[HSE] AlN, Sc at the Al position complexed with a missing N atom (Sc(Al)–v(N)), charge 0, spin 1/2, about Cs symmetry, nucleus: Al with 4 N at 1.86 to 1.90 Å, 3.26 Å from the atom with the most spin, mean of 2 alike (remark: the isotropic part lacks core polarization): a_iso(²⁷Al) = 9.48 MHz, ²⁷Al anisotropic hyperfine constant b (A∥ = a + 2b) = 0.79 MHz
[HSE] corundum (Al2O3), Hf at the Al position complexed with interstitial H (Hf(Al)–H(i)), charge +1, spin 1/2, about C1 symmetry, nucleus: Al with 6 O at 1.84 to 2.01 Å, 3.49 Å from the atom with the most spin (remark: this charge is never the stable one; the isotropic part lacks core polarization): a_iso(²⁷Al) = 5.35 MHz, ²⁷Al anisotropic hyperfine constant b (A∥ = a + 2b) = 1.02 MHz